DFT results

According to HSE06, N on O's site next to Y on Hf's site in monoclinic HfO2 (space group P21/c) (charge +3, spin 1/2, on the O site with 3 Hf at a mean 2.08 Å, about C1 symmetry, nucleus: Hf with 7 O at 2.03 to 2.31 Å, 3.08 Å from the atom with the most spin) has an atomic spin population (Voronoi partitioning) of 0.009 electrons, an atomic s spin population ρs (PAW sphere) of 0.001 electrons, a p contribution to the site's PAW-sphere spin magnetisation of 0.001 electrons and an integrated d spin density inside the atomic PAW sphere of 0.006 electrons.
At the DD-PBE0 on HSE06 geometries level, Bi on Si's site next to Se on Si's site in diamond cubic Si (space group Fd-3m) (charge 0, spin 1/2, about C3v symmetry, nucleus: Si with 4 Si at 2.36 Å, 4.45 Å from the atom with the most spin, mean of 3 alike) (remark: probably depends on the cell's size) shows an atomic spin population (Voronoi partitioning) of 0.002 electrons.
At the DD-PBE0 on HSE06 geometries level, the Mo interstitial in 4H-SiC (space group #186) (4H polytype, charge +3, spin 3/2, about C3v symmetry, nucleus: Si with 4 C at 1.88 to 1.91 Å, 3.69 Å from the atom with the most spin, mean of 3 alike) (remark: the ground state is unsure) shows an atomic spin population (Voronoi partitioning) of 0.012 electrons.
According to HSE06, the Sc-C pair (Sc_Zr–C_O) in monoclinic ZrO2 (charge 0, spin 1/2, on the O site with 3 Zr at a mean 2.09 Å, about C1 symmetry, nucleus: Sc with 6 O at 2.07 to 2.26 Å and 1 C at 2.30 Å, part of the defect, 2.3 Å from the atom with the most spin) (remark: this charge is never the stable one) has an atomic spin population (Voronoi partitioning) of 0.049 electrons, an atomic s spin population ρs (PAW sphere) of 0.001 electrons, a p contribution to the site's PAW-sphere spin magnetisation of 0.007 electrons and an integrated d spin density inside the atomic PAW sphere of 0.042 electrons.